compound & symmetry & system & method & remark & surface energy σ [J m-2] & expt. \\
\hline
hexagonal TaWCo$_{6}$ & #187 & (0001) surface plane, spin polarisation off & PBEsol & - & 3.19 & - \\
CsCl-type MgPd & #221 & (211) surface plane & r²SCAN & - & 1.37 & - \\
tetragonal Cd$_{3}$Zn$_{13}$O$_{2}$S$_{14}$ & #115 & (100) surface plane & r²SCAN & perhaps lowered by a distortion & 0.58 & - \\
monoclinic In$_{4}$GaN$_{5}$ & #4 & (10$\bar{3}$) surface plane & r²SCAN & - & 1.49 & - \\
tetragonal Cd$_{3}$GeO$_{5}$ & #129 & (101) surface plane & r²SCAN & may be polar & 1.42 & - \\
tetragonal Ti$_{8}$Ga$_{4}$N & #123 & (100) surface plane & r²SCAN & - & 1.85 & - \\
Ru4Be3Si & P4/mmm & (001) surface & r²SCAN & - & 2.46 & - \\
tetragonal Sr$_{2}$BeSi$_{2}$O$_{7}$ & #113 & (100) surface plane & r²SCAN & - & 1.20 & - \\
cubic TlSe & #225 & (210) surface plane & r²SCAN+rVV10 & - & 0.43 & - \\
MnFeCoPt & F-43m & (331) surface & r²SCAN & - & 2.08 & - \\
ErIr2Pt & P4/mmm & (201) surface & PBEsol & - & 2.11 & - \\
monoclinic PbHg$_{4}$Zn$_{4}$Sn$_{3}$O$_{16}$ & #3 & (001) surface plane & r²SCAN & - & 0.78 & - \\
palmierite-type Ba3Nb2O8 & R-3m & (01-15) surface & r²SCAN & - & 0.63 & - \\
rocksalt HfC & - & (100) surface plane & r²SCAN+rVV10 & - & 2.15 & HfC (phase not stated): mean surface energy 1.825 J/m² (1773 K, multiphase equilibrium) \\
hexagonal Hf$_{6}$NiAlSb & #190 & (10$\bar{1}$1) surface plane, spin polarisation off & r²SCAN & - & 1.96 & - \\
cubic Zr$_{2}$W$_{3}$Si & #212 & (210) surface plane & r²SCAN & - & 2.66 & - \\